DFT results

crystal	symmetry	system	theory	remark	result	experiment
LiDyP4O12	C2/c	at 600 K	r²SCAN	-	cubic-to-harmonic force ratio in percent at classical thermal displacements 18; four-phonon scattering as a percentage of all scattering of heat-carrying phonons 23; wave-like tunneling share of κL in percent 32	-
BaAgScS3	P21/m	-	r²SCAN	-	averaged Ag self-IFC 74 N/m; averaged Ba self-IFC 67 N/m; averaged Sc self-IFC 110 N/m; averaged S self-IFC 96 N/m	-
ZnCl2	P42/nmc	at 300 K	r2SCAN+rVV10	-	intragrain lattice thermal conductivity along a for a grain size of 100 nm 3.4 W/(m K); grain-interior phonon thermal conductivity parallel to b at 100 nm grain size 3.4 W/(m K); c-axis κph within one 100 nm crystallite 0.37 W/(m K)	-
Fe2(SeO3)3	P63/m	-	r2SCAN+U	-	formation energy -1.2 eV atom⁻¹	Fe2(SeO3)3 (phase not stated): formation enthalpy -1706.2 kJ/mol (298 K)
Sr5Si2N6	C2/c	-	r²SCAN	-	root-mean-square displacement of strontium atoms along a at 298 K 0.100 angstrom; rms vibrational amplitude of Sr in the b direction at 298 K 0.094 angstrom; √⟨u_c²⟩ of Sr at 298 K 0.094 angstrom; root-mean-square displacement of silicon atoms along a at 298 K 0.068 angstrom; rms vibrational amplitude of Si in the b direction at 298 K 0.074 angstrom; √⟨u_c²⟩ of Si at 298 K 0.065 angstrom	-
NaCN2H	Pbcm	-	r²SCAN	-	highest phonon frequency ω_max 3468 cm⁻¹; highest zone-centre LO frequency 3467 cm⁻¹; centroid of the phonon DOS 735 cm⁻¹; θD (from mean phonon frequency) 1411 K; largest phonon DOS gap 1213 cm⁻¹; zero-point vibrational energy (ZPVE) 136.8 meV atom⁻¹	-
CsNdTa2O7	P4/mmm	-	r²SCAN	4f levels left out	ΔE_hull 32 meV atom⁻¹; density 7.27 g/cc; formation energy E_f calculated with spin–orbit coupling (SOC) -3.158 eV atom⁻¹	-
orthorhombic LaScO3	Pnma	inner-shell 1s electrons of O atoms, reference: IrO2, in space group 136	r²SCAN	-	core-level binding energy referenced to the VBM 527.36 eV; core-level binding energy shift -2.64 eV; initial-state BE shift -4.02 eV; relaxation contribution to the binding energy shift 1.39 eV	-
InSnTe	R-3m	at 600 K	r2SCAN+rVV10	-	phonon frequency below which 50% of the heat is carried 27 cm⁻¹; phonon frequency below which 90% of the heat is carried 56 cm⁻¹	-
CaYCuSe2S	Cmcm	-	r²SCAN	-	calculated Eg (direct) 1.65 eV	-
CsP7	Pbcm	-	r2SCAN+rVV10	-	highest phonon frequency ω_max 488 cm⁻¹; centroid of the phonon DOS 255 cm⁻¹; θD (from mean phonon frequency) 488 K; largest phonon DOS gap 29 cm⁻¹; zero-point vibrational energy (ZPVE) 47.3 meV atom⁻¹; specific isochoric heat capacity cv at T = 298 K 0.487 J/(g K)	-
V2Te2O9	Fdd2	-	r²SCAN	-	largest longitudinal piezoelectric stress constant 1.79 C/m2; effective d33 along the optimum direction 20.2 pC/N; largest piezoelectric shear constant d 20.1 pC/N; magnitude of the hydrostatic piezoelectric strain constant 20.4 pC/N; maximum longitudinal g coefficient 114 mV m/N; max. coupling kt² 20.1 %	-